zirconium hafnium nitride (ZrHfN₂) (Pmmn) | RPBE | calculated band gap 0.00 eV